First-principles data

1. GeS2 [Pc], Ir substituting for Ge (site 5 of 6), 1 in 12: HSE06 (remark: doubtful) calculated widest band gap in the vicinity of the Fermi level 1.270 eV; vs measured: undoped GeS2 (amorphous): optical gap = 3.07 eV
2. ScIrGa2, (110) film, about 8 Å thick (on the ordered crystal's own axes), with Y for the outermost Sc: LDA vacuum work function 3.29 eV
3. SnSi3CGe3 [No. 6], Bi on the Ge site (BiGe) (site 3 of 6), 1 out of 12: r2SCAN+SOC (remark: doubtful: it includes the strain energy of another functional's geometry) substitution energy 1.62 eV
4. ZnN6 [C2], P substituting for Zn, 12.5% P: HSE06 calculated widest band gap in the vicinity of the Fermi level 1.872 eV, calculated energy separation between the highest filled and lowest empty states 1.872 eV, net spin magnetization integrated over the cell 1 μ_B, maximum site-projected spin moment 0.335 μ_B
5. In3Bi3Te2Se4 [No. 1]: MACE-MPA-0 (machine-learned potential) G_VRH 10.59 GPa, isotropic Young's modulus in the Voigt–Reuss–Hill (VRH) scheme 28.12 GPa, maximum phonon frequency at Γ (simulation cell) 145.0 1/cm, ΔH_mix relative to InBiTe2 (R3m) and InBiSe2 (R3m) 9.413 meV atom⁻¹, Poisson's ratio (Voigt–Reuss–Hill average) 0.328, polycrystalline P-wave velocity 2.508 km/s
6. Ti2NbGe6 [C222]: PET-OMAD-S (machine-learned potential) G_VRH 89.01 GPa, isotropic Young's modulus in the Voigt–Reuss–Hill (VRH) scheme 216.4 GPa, Poisson's ratio (Voigt–Reuss–Hill average) 0.216, polycrystalline P-wave velocity 5.769 km/s, transverse sound velocity v_t of the polycrystalline aggregate 3.473 km/s, Θ_D (elastic) 457.5 K
7. Pt2Ag3 [No. 84]: optB88-vdW calculated E_g 0.00 eV
8. SrCuMnSe3 [P21/m], (010) surface, 3.9 Å film: PBEsol mean nearest-neighbour distance 2.469 Å, distance between the top and bottom atomic planes of the slab 3.138 Å, closest atom–atom distance 2.295 Å
9. ZrSn3S7Se [No. 156]: rVV10 calculated widest band gap in the vicinity of the Fermi level 0.589 eV, calculated energy separation between the highest filled and lowest empty states 0.589 eV
10. Zr2NiAu3Al2 [No. 156]: EAM (force field) G_VRH 8.81 GPa, isotropic Young's modulus in the Voigt–Reuss–Hill (VRH) scheme 25.70 GPa, elastic stiffness c11 103.8 GPa, elastic stiffness c12 102.0 GPa, elastic stiffness c13 83.65 GPa, elastic stiffness c33 176.9 GPa
11. BaCo2F6 [No. 162], (11-20) surface, 10.6 Å thick: PBEsol ionisation energy 4.85 eV
12. ZrNbMoIr [No. 216]: optB88-vdW N(E) within ~0.4 eV of E_F 0.520 states/eV per atom
13. KBaHgSb [No. 216], neutral Ba vacancy (VBa), 32-atom host supercell: r2SCAN mean outward relaxation of the nearest neighbours around the defect -0.603 Å, maximum displacement of a host atom from its unrelaxed position 1.213 Å
14. TaMo3W2Al2 [No. 107]: MACE-MPA-0 (machine-learned potential) V/N 15.8 Å^3/atom
15. MgScPt, (001) film, about 8 Å thick (on the ordered crystal's own axes), with Hf for the outermost Sc: BLYP N(E) within ~0.2 eV of E_F 0.850 states/eV per atom
16. FeCr2Se4 [No. 12], (110) surface, 17.0 Å thick: HSE06 (remark: doubtful: the run may have ended in a false, metastable or unconverged electronic or spin state) total magnetic moment per atom 1.09 Bohr magnetons per atom
17. Cr4AgZnSe8 [No. 119], Br on the Se site (BrSe) (next to 1 Ag and 3 Cr), 1 out of 16: r2SCAN N(E) within ~0.4 eV of E_F 0.239 states/eV per atom, spin polarization near the Fermi level 53.84 %, net spin magnetization integrated over the cell 23.12 μ_B, maximum site-projected spin moment 3.057 μ_B
18. Ag2SnTiS4 [No. 31], (010) surface, 13.1 Å thick: HSE06 calculated E_g 1.90 eV
19. AuCu4 [Immm], (010) surface, 5.3 Å film: LDA N(E) within ~0.2 eV of E_F 0.297 states/eV per atom
20. MgLa3Bi5 [No. 193], Ge on the Bi site (GeBi) (8-fold site), 1 out of 20: LDA (remark: doubtful: it includes the strain energy of another functional's geometry) substitution energy 0.76 eV
21. YGeS [No. 129], (101) surface, 17.2 Å thick: PBEsol surface energy γ 0.94 J/m2
22. La2Ni3AlGe4 [C222], As substituting for Ge (site 1 of 3), 1 in 12: r2SCAN N(E) within ~0.4 eV of E_F 0.408 states/eV per atom
23. SrNiS3 [No. 194]: PBEsol (remark: doubtful: the cell is unstable against strain in DFT) elastic stiffness c11 60.35 GPa, elastic stiffness c12 44.09 GPa, elastic stiffness c13 39.84 GPa, elastic stiffness c33 71.58 GPa, elastic stiffness c44 -21.39 GPa
24. MnFe2Ni2 [R-3m], (0001) surface, 12.0 Å film: HSE06 (remark: doubtful: it includes the strain energy of another functional's geometry) surface energy γ 2.16 J/m2
25. RbLi2AcBiSb [No. 12]: PBEsol incompressibility 24 GPa
26. Ba2VO4 [P21/c], Se substituting for O (site 3 of 4), 1 in 16: BEEF-vdW net spin magnetization integrated over the cell 4 μ_B, maximum site-projected spin moment 0.911 μ_B
27. Sc3NiZn2 [Cmmm], (010) surface, 13.7 Å film: optB88-vdW vacuum work function 3.46 eV
28. Zr3S [No. 1], neutral S self-interstitial (S_i), sulfur-rich, 32 atoms/cell: r2SCAN+D3(BJ)-ATM defect formation enthalpy ΔH_f -0.78 eV
29. TaNbWMo [No. 35], Zr on the Ta site (ZrTa), 1 out of 9: r2SCAN (remark: doubtful) N(E) within ~0.4 eV of E_F 0.710 states/eV per atom
30. Co4NiCu2 [No. 12]: HSE06 (remark: doubtful: the run may have ended in a false, metastable or unconverged electronic or spin state) spin polarization near the Fermi level -1.15 %
31. CaRu2BGe2 [No. 123], Fe on the Ru site (FeRu), 1 out of 8: HSE06 N(E) within ~0.4 eV of E_F 0.251 states/eV per atom
32. TiPtIn [No. 189]: MACE-MPA-0 (machine-learned potential) incompressibility 142 GPa